Simulation summary

| compound | case | method | remark | C 1s binding energy (referenced to the vacuum level of the adsorbate-free surface, calibrated to one measured line) [eV] |
|---|---|---|---|---|
| ZrO2(-111) (monoclinic, hydroxylated, bridging OH at 4.5 nm⁻²) | C atom (bonded to 2 C and S) of intact adsorbed PhSH, adsorption density 0.75 nm⁻² | PBEsol ΔSCF on r²SCAN+rVV10 geometries | its lab check passed, but had no case like this; at best metastable, as a reacted form is lower | 290.55 |
| clean (-111) face of HfO2 in the monoclinic phase | C atom (bonded to H, C and S; one of 2 alike) of intact adsorbed thiophene, adsorption density 0.76 nm⁻² | HSE06 ΔSCF on r²SCAN+rVV10 geometries | its lab check passed, but had no case like this | 290.47 |